First-principles data

La2TiIr3Si4 (C222), Zn substituting for Si (site 2 of 3), 1 in 12
functional: r²SCAN+SOC
density of states within about 0.4 eV of the Fermi level: 0.608 states/eV per atom

BaFe<sub>2</sub>Ga<sub>5</sub> (C2/m, No. 12)
functional: HSE
density of states within about 0.4 eV of the Fermi level: 0.331 states/eV per atom
spin polarisation near the Fermi level: -16.04 %
largest spin moment on one atom: 2.909 μB

YGa3Al2 (P-3m1), neutral Y vacancy, 36-atom cell
functional: GGA-PBEsol
remark: doubtful
density of states within about 0.4 eV of the Fermi level: 0.393 states/eV per atom

Ti<sub>3</sub>MoC<sub>3</sub>N (R3m, No. 160)
functional: r²SCAN
density of states within about 0.4 eV of the Fermi level: 0.350 states/eV per atom

Ga<sub>2</sub>Al<sub>2</sub>N<sub>3</sub>As (Cm, No. 8)
functional: GGA-PBEsol
remark: doubtful: it relaxed to a cell whose proportions differ from the given one's by over 8%
density of states within about 0.4 eV of the Fermi level: 0.062 states/eV per atom

W (Pm-3n), Ti substituting for W (14-fold site), 12.5% Ti
functional: LDA+SOC
density of states within about 0.4 eV of the Fermi level: 0.642 states/eV per atom

Zr<sub>4</sub>TiN<sub>5</sub> (R-3m, No. 166), Hf<sub>Zr</sub> (site 2 of 2), 8.33% Hf
functional: MVS
density of states within about 0.4 eV of the Fermi level: 0.345 states/eV per atom

TiMoAuAl (Pmmm), neutral He interstitial, 32-atom cell
functional: GGA-PBEsol
density of states within about 0.4 eV of the Fermi level: 0.573 states/eV per atom

ScZnSn (Pnma, No. 62)
functional: r²SCAN
density of states within about 0.4 eV of the Fermi level: 0.496 states/eV per atom

Nb<sub>3</sub>Ru<sub>4</sub>Ga (R-3m, No. 166)
functional: HISS
density of states within about 0.4 eV of the Fermi level: 0.526 states/eV per atom

Ba<sub>4</sub>Mg<sub>3</sub> (Cmmm, No. 65), Al<sub>Mg</sub>, 1 in 12
functional: HSE
density of states within about 0.4 eV of the Fermi level: 1.105 states/eV per atom

SrCrNiP<sub>2</sub> (I-4m2, No. 119)
functional: OFR2
density of states within about 0.4 eV of the Fermi level: 0.636 states/eV per atom

1T-tantalum disulphide (P-3m1, No. 164)
functional: vdW-DF3-opt2
density of states within about 0.4 eV of the Fermi level: 0.468 states/eV per atom

Pt<sub>5</sub>AgSi (P4/mmm, No. 123)
functional: r²SCAN
density of states within about 0.4 eV of the Fermi level: 0.683 states/eV per atom

A15 V<sub>3</sub>Pd, Ga<sub>V</sub>, 1 in 24
functional: r²SCAN
density of states within about 0.4 eV of the Fermi level: 1.145 states/eV per atom

BaRhPt2Ga4 (R-3m)
functional: r²SCAN+SOC
density of states within about 0.4 eV of the Fermi level: 0.390 states/eV per atom

HfCuSn (P4/nmm, No. 129)
functional: vdW-DF-C09
density of states within about 0.4 eV of the Fermi level: 0.414 states/eV per atom

Co<sub>4</sub>InO<sub>8</sub> (F-43m, No. 216)
functional: HSE
remark: doubtful: the run may have ended in a false, metastable or unconverged electronic or spin state
density of states within about 0.4 eV of the Fermi level: 0.320 states/eV per atom
spin polarisation near the Fermi level: -91.28 %
largest spin moment on one atom: 0.151 μB

Pt<sub>7</sub>Ge (Fm-3m, No. 225), neutral V<sub>Pt</sub> (next to 2 Ge and 10 Pt), 32-atom cell
functional: HSE
density of states within about 0.4 eV of the Fermi level: 0.675 states/eV per atom

Ti<sub>4</sub>InGeN<sub>2</sub> (P-6m2, No. 187), S<sub>N</sub>, 1 in 8
functional: GGA-PBEsol
density of states within about 0.4 eV of the Fermi level: 0.591 states/eV per atom

La<sub>2</sub>TaIr<sub>3</sub>Si<sub>4</sub> (P-4m2, No. 115), Nb<sub>Ta</sub>, 1 in 4
functional: GGA-PBEsol
density of states within about 0.4 eV of the Fermi level: 0.589 states/eV per atom

Co2Pt2Rh3 (Cm)
functional: r²SCAN
density of states within about 0.4 eV of the Fermi level: 1.162 states/eV per atom
spin polarisation near the Fermi level: -23.96 %
largest spin moment on one atom: 2.163 μB

L12 Pt<sub>3</sub>Ag (Pm-3m, No. 221), Pd<sub>Pt</sub>, 1 in 24
functional: BEEF-vdW
density of states within about 0.4 eV of the Fermi level: 0.876 states/eV per atom

Y<sub>2</sub>RuIr<sub>3</sub>Ga<sub>4</sub> (P-4m2, No. 115), neutral Ir<sub>Ga</sub> (site 1 of 3), 30-atom cell
functional: HSE
density of states within about 0.4 eV of the Fermi level: 0.410 states/eV per atom

La<sub>2</sub>ScPt<sub>3</sub>Si<sub>4</sub> (P-4m2, No. 115)
functional: r²SCAN+SOC
density of states within about 0.4 eV of the Fermi level: 0.394 states/eV per atom

Ti3VSi2Ge2 (Pmmm)
functional: r²SCAN+D3(BJ)
density of states within about 0.4 eV of the Fermi level: 0.575 states/eV per atom

Y<sub>2</sub>VIr<sub>3</sub> (R-3m, No. 166), neutral v<sub>Ir</sub>, 24-atom cell
functional: r²SCAN
density of states within about 0.4 eV of the Fermi level: 0.587 states/eV per atom

Mg<sub>4</sub>IrPtAl<sub>2</sub> (P-6m2, No. 187), Zn<sub>Pt</sub>, 1 in 4
functional: OFR2
remark: doubtful
density of states within about 0.4 eV of the Fermi level: 0.342 states/eV per atom

FeCo<sub>3</sub>Ni<sub>12</sub> (P4/mmm, No. 123)
functional: GGA-PBEsol
density of states within about 0.4 eV of the Fermi level: 1.264 states/eV per atom
spin polarisation near the Fermi level: -70.80 %
shear modulus (Hill average): 111.7 GPa
Young's modulus (Hill average): 288.5 GPa
elastic constant C11: 321.6 GPa
elastic constant C12: 183.4 GPa

L12-ordered CoPt<sub>3</sub>, Zr<sub>Co</sub>, 1 in 8
functional: HSE
density of states within about 0.4 eV of the Fermi level: 0.533 states/eV per atom
spin polarisation near the Fermi level: -1.62 %
largest spin moment on one atom: 2.541 μB

hexagonal zirconium monophosphide (P6<sub>3</sub>/mmc, No. 194), S<sub>P</sub> (site 1 of 2), 1 in 16
functional: WC
density of states within about 0.4 eV of the Fermi level: 0.323 states/eV per atom

TaCo4Cu (F-43m), neutral Cu-on-Co antisite, 24-atom cell
functional: HSE
remark: doubtful: the run may have ended in a false, metastable or unconverged electronic or spin state
density of states within about 0.4 eV of the Fermi level: 0.403 states/eV per atom
spin polarisation near the Fermi level: -12.45 %
net spin moment of the cell: 23.39 μB
largest spin moment on one atom: 2.004 μB